First-principles data

Task: estimate the ωB97M-V//ωB97X-D3(BJ) result for gaseous Si(OMe)3 (name: trimethoxosilicon).
Answer: Si 3p character of the excess-electron orbital in the relaxed anion 38 %, Si 3s character of the excess-electron orbital in the relaxed anion 30 %, O 2p character of the excess-electron orbital in the relaxed anion 20 %, C 2p character of the excess-electron orbital in the relaxed anion 5 % and RMS radius of the excess-electron orbital in the relaxed anion 1.8 Å

Q: What does ωB97M-V//ωB97X-D3(BJ) give for gaseous SiH(NEt2)2 (name: bis(diethylamido)hydridosilicon)?
A: The Si 3p character of the excess-electron orbital in the relaxed anion is 60 %, the Si 3s character of the excess-electron orbital in the relaxed anion is 21 %, the N 2p character of the excess-electron orbital in the relaxed anion is 6 %, the H 1s character of the excess-electron orbital in the relaxed anion is 5 % and the RMS radius of the excess-electron orbital in the relaxed anion is 1.8 Å.

Q: What does ωB97M-V//ωB97X-D3(BJ) give for gaseous SiH3(CF3) (name: (trifluoromethyl)silane) (remark: the ion is at best metastable)?
A: The Si 3p character of the excess-electron orbital in the relaxed anion is 47 %, the H 1s character of the excess-electron orbital in the relaxed anion is 17 %, the Si 3s character of the excess-electron orbital in the relaxed anion is 12 %, the C 2s character of the excess-electron orbital in the relaxed anion is 7 %, the C 2p character of the excess-electron orbital in the relaxed anion is 6 % and the excess-electron MO fraction outside the free atoms' occupied AO shells (optimized anion) is 7 %.

Task: estimate the ωB97M-V//ωB97X-D3(BJ) result for gaseous Si(nPr)Cl (name: chloro(propyl)silicon).
Answer: Si 3p character of the excess-electron orbital in the relaxed anion 88 %, Cl 3p character of the excess-electron orbital in the relaxed anion 6 % and RMS radius of the excess-electron orbital in the relaxed anion 2.0 Å

Q: What does ωB97M-V//ωB97X-D3(BJ) give for gaseous SiHEt2 (name: diethylhydridosilicon)?
A: The Si 3p character of the excess-electron orbital in the relaxed anion is 68 %, the Si 3s character of the excess-electron orbital in the relaxed anion is 17 %, the C 2p character of the excess-electron orbital in the relaxed anion is 6 %, the H 1s character of the excess-electron orbital in the relaxed anion is 6 % and the RMS radius of the excess-electron orbital in the relaxed anion is 1.9 Å.

Task: estimate the ωB97M-V//ωB97X-D3(BJ) result for gaseous SiFI (name: fluoroiodosilylene).
Answer: Si 3p character of the excess-electron orbital in the relaxed anion 86 %, I 5p character of the excess-electron orbital in the relaxed anion 7 %, F 2p character of the excess-electron orbital in the relaxed anion 5 % and RMS radius of the excess-electron orbital in the relaxed anion 2.0 Å

Task: estimate the ωB97M-V//ωB97X-D3(BJ) result for gaseous SiMe2Cl (name: chlorodimethylsilicon).
Answer: Si 3p character of the excess-electron orbital in the relaxed anion 51 %, Si 3s character of the excess-electron orbital in the relaxed anion 23 %, C 2p character of the excess-electron orbital in the relaxed anion 7 %, Cl 3p character of the excess-electron orbital in the relaxed anion 7 %, H 1s character of the excess-electron orbital in the relaxed anion 6 % and RMS radius of the excess-electron orbital in the relaxed anion 1.9 Å

Task: estimate the ωB97M-V//ωB97X-D3(BJ) result for gaseous Si(OH) (name: hydroxosilicon).
Answer: Si 3p character of the excess-electron orbital in the relaxed anion 89 %, O 2p character of the excess-electron orbital in the relaxed anion 8 % and RMS radius of the excess-electron orbital in the relaxed anion 2.2 Å

Q: What does ωB97M-V//ωB97X-D3(BJ) give for gaseous SiF3(OSiMe3) (name: trifluoro(trimethylsiloxy)silane) (remark: the ion is at best metastable)?
A: The Si 3p character of the excess-electron orbital in the relaxed anion is 36 %, the Si 3s character of the excess-electron orbital in the relaxed anion is 31 %, the F 2p character of the excess-electron orbital in the relaxed anion is 19 %, the excess-electron MO fraction outside the free atoms' occupied AO shells (optimized anion) is 9 % and the RMS radius of the excess-electron orbital in the relaxed anion is 1.8 Å.

Q: What does ωB97M-V//ωB97X-D3(BJ) give for gaseous SiCl2(NMe2)2 (name: dichlorobis(dimethylamino)silane) (remark: the ion is at best metastable)?
A: The Si 3p character of the excess-electron orbital in the relaxed anion is 32 %, the Cl 3p character of the excess-electron orbital in the relaxed anion is 27 %, the Si 3s character of the excess-electron orbital in the relaxed anion is 23 %, the N 2p character of the excess-electron orbital in the relaxed anion is 8 % and the RMS radius of the excess-electron orbital in the relaxed anion is 2.1 Å.

Q: What does ωB97M-V//ωB97X-D3(BJ) give for gaseous Si(CF3)4 (name: tetrakis(trifluoromethyl)silane)?
A: The Si 3p character of the excess-electron orbital in the relaxed anion is 39 %, the Si 3s character of the excess-electron orbital in the relaxed anion is 15 %, the C 2s character of the excess-electron orbital in the relaxed anion is 13 %, the C 2p character of the excess-electron orbital in the relaxed anion is 13 %, the F 2p character of the excess-electron orbital in the relaxed anion is 10 % and the excess-electron MO fraction outside the free atoms' occupied AO shells (optimized anion) is 9 %.

Task: estimate the ωB97M-V//ωB97X-D3(BJ) result for gaseous Si(nBu)F2 (name: butyldifluorosilicon).
Answer: Si 3p character of the excess-electron orbital in the relaxed anion 42 %, Si 3s character of the excess-electron orbital in the relaxed anion 25 %, C 2p character of the excess-electron orbital in the relaxed anion 12 %, F 2p character of the excess-electron orbital in the relaxed anion 10 %, excess-electron MO fraction outside the free atoms' occupied AO shells (optimized anion) 5 % and RMS radius of the excess-electron orbital in the relaxed anion 1.8 Å